Calculated properties

HfNbO₄ (hafnium niobium oxide) (Pc) (in the HfVO₄ lattice) was studied in DFT-r2SCAN, where its N(E) within ~0.4 eV of EF equals 0.397 states/eV per atom.
TaNbC2 (P-6) (at 7.5 GPa) was studied in DFT-PBE, where its N(E) within ~0.4 eV of EF equals 0.520 states/eV per atom.
Within DFT-PBEsol, Y₃Sc₂InSb₆ (yttrium scandium indium antimonide) (P3m1) is found to have a N(E) within ~0.4 eV of EF of 0.347 states/eV per atom, a G_VRH of 28.35 GPa, a Hill-averaged Young's modulus of 74.19 GPa, a stiffness matrix element C11 of 104.0 GPa, a stiffness matrix element C12 of 36.47 GPa and a stiffness matrix element C13 of 52.69 GPa.
ordered Hf₀.₅Zr₀.₅TaS₄ (P2/m) was studied in DFT-PBE, where its N(E) within ~0.4 eV of EF equals 0.345 states/eV per atom.
InLiO (indium lithium oxide) (C2/m) was studied in DFT (LDA), where its N(E) within ~0.4 eV of EF equals 0.139 states/eV per atom.
Sr₂RuSnO₆ (strontium ruthenium tin oxide) (P4/mcc) was studied in DFT-PBEsol, where its N(E) within ~0.4 eV of EF equals 0.341 states/eV per atom, its spin polarization around the Fermi energy equals -49.74 %, its largest local spin magnetic moment μ_spin equals 1.357 μ_B and its configurational energy (I4/m ordering taken as zero) equals -8.566 meV atom⁻¹.
ordered Hf₀.₇₅Zr₀.₂₅Mo₂ (R3m) was studied in r2SCAN+SOC, where its N(E) within ~0.4 eV of EF equals 0.537 states/eV per atom.
Zr6TiN7 (R-3m) (+1.5% biaxial strain in the (0001) plane, other dimensions held) was studied in DFT (LDA), where its N(E) within ~0.4 eV of EF equals 0.347 states/eV per atom and its direction-averaged in-plane stress σip (positive for tension) equals 9.115 GPa.